At the HSE06 (relaxed in HSE06) level, oxygen interstitial defect in a-In-Zn-O, In/Zn = 1/5 (site that relaxes to a peroxide ion in charge state 0, with one O bonded to two In at 2.16 and 2.21 Å and the second O to two Zn at 1.97 and 2.00 Å, E_F = E_CBM, μ referenced to ½O2) (remark: a learned potential made the glass; not checked against measurements, and a related check on crystals missed; one site in one model; includes a lasting rearrangement of the glass) shows an E_form, charge state -2 of -1.19 eV.
At the r2SCAN+rVV10 level, the reaction MgCp2 → Mg(C5H5)* + C5H5* (dissociative adsorption) on bare monoclinic HfO2(-111) (1.31 nm² cell) (remark: this method missed its lab check on barriers; a lower path may exist) shows a barrier height ΔE‡ referenced to the adsorbed reactant state of 0.35 eV, a ΔE‡ relative to separated reactants of -0.73 eV, a reverse barrier of 1.34 eV and an overall energy barrier (largest rise from any state to a subsequent one) of 0.35 eV.
According to HSE06-D3(BJ)//r2SCAN+rVV10, a neutral S atom on Si's site in Si(111) surface covered with adsorbed hydrogen (surface cell area 1.15 nm²) (remark: r2SCAN+rVV10 missed its lab check) has a ΔE_seg from layer 8 to layer 2 (negative values favour segregation) of 0.02 eV, a ΔE_seg from layer 8 to layer 3 (negative values favour segregation) of -0.02 eV and a segregation energy from layer 8 to the surface layer, with the site's H released as ½ H2 gas (negative if favorable) of -1.31 eV.
According to r2SCAN+rVV10, the etch step (*N)2(*NH)Si(NH2) + HF(g) + MeOH(g) → (*N)2(*NH)SiF + CH3OH(g) + NH3(g) (HF replacing NH2, with MeOH as the proton's relay) on Si3N4(0001) (β phase) covered by NH2 at 6.0 per nm² and NH at 6.0 per nm² (surface unit cell of 1.50 nm²) (remark: not checked against measurements) has a ΔE_r from isolated reactants to desorbed products of -1.04 eV, a ΔE from separated reactants to adsorbed products, prior to desorption of -1.88 eV and an E_des,total (both gaseous products) of 0.84 eV.